{"compound": "Co3NiGe3Si", "space_group": "R3", "system": "-2.4% biaxial strain in the (10-10) plane, other dimensions held", "method": "GGA-PBEsol", "calculated bandgap energy [eV]": 0.00}
{"compound": "barium disilicide", "space_group": "P4332", "method": "r²SCAN", "softest optical mode frequency at q = 0 (negative if unstable) [cm^-1]": 58.56}
{"compound": "Ti5Si", "space_group": "R32", "system": "at 2.5 GPa", "method": "PET-OMAD-S (machine-learned potential)", "cell volume per atom [A^3/atom]": 15.4}
{"compound": "Cd4SrGe3", "space_group": "P4/mmm", "method": "MACE-MPA-0 (machine-learned potential)", "second-order elastic constant C44 [GPa]": 13.00, "Poisson's ratio ν_H in the Hill approximation": 0.362, "longitudinal acoustic velocity (polycrystalline average) [km s⁻¹]": 3.076, "transverse wave speed c_T in a polycrystalline solid [km s⁻¹]": 1.430, "elastic Debye temperature θ_D [K]": 165.6}
{"compound": "ordered CuBS0.5Se1.5", "space_group": "C2", "system": "C2 order with 42% unlike pairs", "method": "r²SCAN", "harmonic mean of the directional hole effective masses [m₀]": 0.469, "energy relative to the C2 ordering with 50% unlike pairs [meV atom⁻¹]": 6.522}
{"compound": "Fe3Pd2Co3", "space_group": "P3m1", "system": "on the lattice of Co3Pd2Ge3", "method": "r²SCAN+rVV10", "D(E) averaged from about 0.2 eV below to about 0.2 eV above E_F [states/eV per atom]": 0.688, "DOS spin polarization near E_F [%]": -60.03, "highest spin moment of any atom [μ_B]": 3.196, "orbital moment m_orb of the most strongly magnetic element [μ_B]": 0.051}
{"compound": "ReMoTe4", "space_group": "P-6m2", "method": "rev-vdW-DF2", "enthalpy of formation [eV atom⁻¹]": -0.01}
{"compound": "Hg3ZnS2Te2", "space_group": "P3m1", "system": "-1.2% biaxial strain in the (0001) plane", "method": "MS2", "calculated bandgap energy [eV]": 0.00}
{"compound": "Ga3Al3P4N2", "space_group": "P3m1", "system": "-1.2% biaxial strain in the (11-20) plane", "method": "GGA-PBEsol", "cell volume per atom [A^3/atom]": 16.6}
{"compound": "ordered Ta0.5Nb0.5I3Br", "space_group": "C2", "system": "+1.5% uniaxial strain along [010], other dimensions held", "method": "HSE06+D3", "calculated minimum direct band gap [eV]": 1.140, "energy relative to the unstrained structure [meV atom⁻¹]": 1.506, "applied uniaxial stress (σ > 0 for tension) [GPa]": 0.942}
{"compound": "Mn3P", "space_group": "I-4", "system": "-0.8% uniaxial strain along [001]", "method": "GGA-PBEsol", "D(E) averaged from about 0.4 eV below to about 0.4 eV above E_F [states/eV per atom]": 1.163, "DOS spin polarization near E_F [%]": -0.56, "highest spin moment of any atom [μ_B]": 0.830, "energy relative to the unstrained structure [meV atom⁻¹]": 0.653, "applied uniaxial stress (σ > 0 for tension) [GPa]": -2.932}
{"compound": "Zr2B3", "space_group": "Cmcm", "system": "-1% uniaxial strain along [001]", "method": "HISS", "cell volume per atom [A^3/atom]": 11.3}